MgTaIr2 (space group No. 225) by PBEsol => density of states within about 0.2 eV of the Fermi level 0.920 states/eV per atom, mean Fermi velocity 3.158 10⁵ m/s
ordered La2Sc2Se0.5S0.5 (space group No. 12) by HISS+SOC => density of states within about 0.2 eV of the Fermi level 1.221 states/eV per atom